First-principles data

An O atom (bonded to 2 Ga and 1 Zn; 3.95 Å from the defect) at an O vacancy holding two H (charge +2; as one H on metal and a hydroxyl; the missing O was bonded to 1 In, 1 Ga and 2 Zn; nearest metals Ga at 1.8 Å, In at 2.1 Å, Zn at 2.4 Å, Zn at 2.5 Å and In at 3.5 Å) in amorphous InGaZnO4 (cooled at 270 K/ps) was studied in DFT (r2SCAN) (remark: not checked against measurements; a learned potential made the glass; without the cell's charged background, about 0.2 eV higher per unit of positive charge; with the core hole its sign may differ), where its initial-state chemical shift of the O 1s binding energy from its mean in the defect-free film equals -0.34 eV and its initial-state O 1s core-level binding energy shift relative to the same atom in the defect-free structure equals 0.01 eV.